{"formula": "α-cristobalite SiO2(101) surface with 4.9 single silanol groups per nm²", "case": "band of the twist of CH2 bonded to C and Si (mixed with the rock of CH3 bonded to C; the higher in wavenumber of 2 such; one mode per cell) at the reacting site after the step O-H* + Si(nPr)(OMe)3 → O-Si(nPr)(OMe)2* + MeOH, computational cell 1.6 nm² in area", "xc": "rev-vdW-DF2", "remark": "such values missed their lab check in r2SCAN+rVV10; the product may have lower forms", "harmonic vibrational frequency [cm^-1]": 1178}
{"formula": "dissociative ionization of gas-phase NbOF2 by electron impact to give NbF2⁺ + O + 2e⁻", "xc": "ωB97M-V//ωB97X-D3(BJ)", "remark": "not checked against measurements; unsure, as CCSD(T) disagrees", "thermochemical threshold at 0 K [eV]": 15.06}
{"formula": "monoclinic Ga2O3", "case": "Li–Li complex (Li(Ga)–Li(i)), most stable geometry for each charge state", "xc": "r2SCAN meta-GGA", "remark": "not checked against measurements", "relaxation volume in charge state -1 with the Fermi level at the valence band maximum [Å3]": 7.2, "trace of the relaxation volume tensor for q = -1, EF at the CBM [Å3]": 0.0, "strain derivative of the defect formation energy, dE_f/dε, for biaxial tension in the (001) plane, q = -1, EF at the VBM [meV/%]": -173, "slope of defect formation energy vs. tensile strain, uniaxial stress along [100], charge -1, Fermi level at the valence band edge [meV/%]": -102}
{"formula": "NiAl", "sg": "Pm-3m", "case": "freestanding 4.05-nm-thick (110)-oriented thin film, [1-10] transport, 20 ML slab, 300 K", "xc": "PBEsol on rescaled r²SCAN geometries", "remark": "not checked against measurements", "width-normalized ballistic conductance [G₀/nm]": 46.9, "area-specific ballistic conductance G_bal/A [×10¹⁵ S/m²]": 0.898, "Sharvin conductance per unit area relative to the bulk value": 0.871, "σ/σ_bulk in the constant relaxation time approximation with τ = τ_bulk": 0.787}
{"formula": "removal of H2O from gaseous Pt(CO)2(OH2) to leave Pt(CO)2", "xc": "r²SCAN-D4//ωB97X-D3(BJ)", "remark": "not checked against measurements", "bond dissociation energy at 0 K [eV]": 0.24}
{"formula": "self-trapped holes (a peroxide at charge +2) in amorphous In-Ga-Zn oxide (In:Ga:Zn = 2:1:1)", "case": "on atoms within a few Å of an O site at the top of the valence band, originally bonded to Zn at 1.92 Å, Zn at 1.98 Å, Zn at 2.09 Å, In at 2.13 Å", "xc": "DD-PBE0", "remark": "a learned potential made the glass; not checked against measurements, and a related check on crystals missed; a single hole may be bound too weakly; one site in one model", "(+2/+1) level's depth below the conduction band minimum [eV]": 1.56, "(+1/0) level's depth below the conduction band minimum [eV]": 2.23, "(+2/+1) level relative to the valence band maximum [eV]": 1.77, "(+1/0) level relative to the valence band maximum [eV]": 1.10}
{"formula": "formation of Sc(SiH2Cl)Cl2 from ScCl3 and SiH2 via gas-phase insertion", "xc": "ωB97X-D3(BJ)", "remark": "the bond is only partly broken in the product", "Sc Hirshfeld charge (product) [e]": 0.49, "Si Hirshfeld charge (product) [e]": 0.17}
{"formula": "InGaZnO4", "sg": "P2/m", "case": "Rh on Ga's site, with its cations ordered, net spin 2 μB at charge 0 and 1 μB at charge -1", "xc": "HISS", "remark": "such values missed their lab check", "FWHM at 0 K of the luminescence from hole capture by a centre of charge -1 [eV]": 0.46}
{"formula": "gaseous CuH(vtms)", "case": "name: hydrido(vinyltrimethylsilane)copper", "xc": "ωB97M-V//ωB97X-D3(BJ)", "remark": "not checked against measurements; the double hybrid and the other functionals disagree", "vertical IE [eV]": 8.28}
{"formula": "4H-SiC (P63mc) with B on 1.56% of the Si sites (7.6×10²⁰ cm⁻³)", "case": "periodic array of neutral dopants, site beside 4 C (hexagonal), at the undoped r2SCAN lattice, site symmetry 3m, no spin-orbit coupling", "xc": "HSE06 on r²SCAN geometries", "remark": "this method missed its lab check; another form is close in energy, and other methods may prefer it", "calculated bandgap shift upon doping, measured between the host-like band edges [eV]": -0.078}
{"formula": "pristine Mo(110)", "case": "reaction [C4H9S]* + GaMe3 → Me* + [C4H9S]GaMe2 (GaMe3 = trimethylgallium) at a full inhibitor layer of butanethiol (bound by BuSH → C4H9S* + ½ H2; 5.9 per nm²), less one molecule per cell,, 1.54 nm² of surface per supercell", "xc": "optB88-vdW//r²SCAN+rVV10", "remark": "not checked against measurements", "ΔE_rxn (separated reactants → separated products) [eV]": 1.32}
{"formula": "short-circuited capacitor of (100)-oriented tetragonal ZrO2 (space group P42/nmc) with (110)-oriented tungsten electrodes", "case": "8 cation planes thick, clamped to the polar phase's lattice, pseudocubic indices, fourfold axis in the plane along the polar phase's long axis, bcc W strained to fit the film, abrupt single-domain model, at the wider of its two interfaces", "xc": "r²SCAN+rVV10", "remark": "not checked against measurements", "film–electrode spacing, measured from the outermost cations to the first electrode plane [Å]": 2.66, "vertical buckling in the electrode's terminating layer at the interface [Å]": 0.25, "σ_Bader (electrode half next to the interface) [e/nm²]": 2.00, "average Bader charge of the film's outermost O atoms [e]": -1.26, "maximum protrusion of film oxygen beyond the film's outermost cations [Å]": 1.17}
{"formula": "clean CoSi2(111) surface with Si–Co–Si trilayer termination", "case": "C atom (in C4H10AlO; bonded to 3 H and Al) of reacted AlMe2(OiPr) (split into C4H10AlO (on Co and Si) and CH3 (on Si)), adsorbate coverage of 0.91 per nm²", "xc": "r²SCAN ΔSCF on r²SCAN+rVV10 geometries", "remark": "not checked against measurements; other products may be lower", "C 1s core-level shift vs. C bonded to 3 H and Al in gaseous AlMe2(OiPr) (adsorbate-free surface work function added) [eV]": -0.58, "initial-state part of the C 1s shift (relative to C bonded to 3 H and Al in gaseous AlMe2(OiPr), after adding the adsorbate-free surface's work function) [eV]": 1.30, "final-state (screening) part of the C 1s shift (relative to C bonded to 3 H and Al in gaseous AlMe2(OiPr), after adding the adsorbate-free surface's work function) [eV]": -1.88}
{"formula": "Si0.5Ge0.5(100)-(2×1) with one Cl per dimer atom", "case": "etch step (*Ge)2GeCl2 + Cl2(g) → (*Ge)GeCl3 + *GeCl (Cl2 breaking the Ge-Ge back bond; once the site has reacted with 1 Cl2), at a site where one Ge atom starts bonded to Cl at 2.14, Cl at 2.25, Ge at 2.43, Ge at 2.53 Å, 1.22 nm² cell", "xc": "r²SCAN+rVV10", "remark": "not checked against measurements; includes the strain of a crowded layer; one random arrangement of the alloy", "initial-state adsorption energy E_ads (negative values indicate binding) [eV]": -0.16, "energy of reaction, separated reactants to product [eV]": -2.40}
{"formula": "isolated system of one neutral cadmium atom and one neutral iridium atom", "case": "zero of energy at infinitely separated atoms, lowest electronic state obtained", "xc": "scalar-relativistic LDA", "remark": "not checked against measurements; lacks spin-orbit coupling, which matters here", "interaction potential at an internuclear distance of 1.1 Å [eV]": 177.2, "interaction potential at an internuclear distance of 1.2 Å [eV]": 113.7, "interaction potential at an internuclear distance of 1.3 Å [eV]": 72.94, "interaction potential at an internuclear distance of 1.4 Å [eV]": 46.62, "interaction potential at an internuclear distance of 1.5 Å [eV]": 29.57, "interaction potential at an internuclear distance of 1.6 Å [eV]": 18.46}
{"formula": "Cl substituting for W at the (211) twin boundary in C11b WSi2", "case": "one solute atom per 0.85 nm²", "xc": "RPBE", "remark": "not checked against measurements", "Rice-Wang strengthening energy per solute atom (positive = strengthening, negative = embrittling), solute in its most stable site on either fracture surface [eV]": -5.04}
{"formula": "isolated system of one neutral magnesium atom and one neutral barium atom", "case": "sign convention: + for a positive Ba end, state: lowest found", "xc": "scalar-relativistic r²SCAN", "dipole moment at a separation of 0.5 Å [D]": -0.17, "dipole moment at a separation of 0.6 Å [D]": 4.41, "dipole moment at a separation of 0.7 Å [D]": 4.20, "dipole moment at a separation of 0.8 Å [D]": 3.35, "dipole moment at a separation of 0.9 Å [D]": 4.48, "dipole moment at a separation of 1 Å [D]": 4.98}
{"formula": "pristine amorphous HfO2", "case": "reaction MoOCl4 → MoOCl3* + Cl*, 1.19 nm² surface unit cell, gas-phase pressure of 10 Pa", "xc": "transition-state theory on rev-vdW-DF2//r²SCAN+rVV10", "remark": "this method missed its lab check on sticking probabilities; an upper limit; no saddle was found; one patch of a glass that a learned potential made", "log10 of the reaction probability at 250 °C": 0.0}
{"formula": "Ni diffusion in bulk fcc Al", "xc": "r2SCAN meta-GGA", "remark": "this method missed its lab check", "activation energy of diffusion, Ea, with any defect formation energy included [eV]": 1.75}
{"formula": "polar orthorhombic (Pca21) HfO2 with Y on 12.5% of the cation sites and F on 6.25% of the anion sites", "case": "relaxed lattice parameters and positions (zero stress), one Hf28Y4O60F4 SQS, no configurational averaging", "xc": "GGA-PBEsol", "mean strain-clamped static permittivity, electronic plus ionic": 21.3, "εa at fixed strain (static, long axis)": 19.4, "static dielectric constant along b at fixed strain": 22.5, "clamped static relative permittivity along the polar axis c": 22.0}
{"formula": "Cl-passivated Si0.75Ge0.25(001)-(2×1) strained to the Si lattice constant (−1.0%)", "case": "reaction SiCl2(g) + Cl* → SiCl3* (insertion in a surface bond) at a surface Si atom, slab model with a 2.36 nm² lateral cell", "xc": "transition-state theory on RPBE//r²SCAN+rVV10", "remark": "not checked against measurements; one random arrangement of the alloy", "common logarithm of the barrier-crossing frequency per free site, in s⁻¹, from the gas at 1 Torr and 400 °C": -6.7, "common logarithm of the barrier-crossing frequency per free site, in s⁻¹, from the gas at 1 Torr and 600 °C": -4.8, "common logarithm of the barrier-crossing frequency per free site, in s⁻¹, from the gas at 1 Torr and 800 °C": -3.6, "common logarithm of the barrier-crossing frequency per free site, in s⁻¹, from the gas at 1 Torr and 1000 °C": -2.8}
{"formula": "YF3(010) surface", "case": "ligand transfer F* + SiCl2(CH3)2 → Cl* + SiFCl(CH3)2, which hands Cl to a top Y atom (originally bonded to 8 F), periodic surface cell, 1.66 nm² in area", "xc": "r²SCAN+rVV10", "remark": "this method missed its lab check on barriers; a higher saddle may lie on the way; the saddle covers only a later part of the step", "intrinsic activation energy (relative to the adsorbed reactant) [eV]": 0.58, "ETS − E_separated reactants [eV]": -0.02, "effective barrier including desorption, defined as the largest rise from any state to a later state [eV]": 0.76}
{"formula": "bixbyite In2O3", "sg": "Ia-3", "case": "O vacancy defect (VO), charge 0, atom: O with 4 In at 2.12 to 2.25 Å, 2.7 Å from the defect", "xc": "PBEsol ΔSCF on r²SCAN geometries", "remark": "such values missed their lab check; this charge is never the stable one in HSE06; less sure, as charge may have moved towards the hole", "O 1s BE shift vs. pristine crystal [eV]": 0.20}
{"formula": "single Rh atom on freestanding 1H-phase MoSe2 monolayer with two Se vacancies on opposite faces at nearest sites", "xc": "r²SCAN+rVV10", "remark": "this method missed its lab check; the saddle is unconfirmed", "energy at the top of the pass-through barrier, relative to the atom far from the sheet [eV]": -3.17, "formation energy of the pass-through transition state, referenced to bulk Rh [eV]": 2.62, "ETS for penetration vs. adatom on the pristine sheet [eV]": -0.47}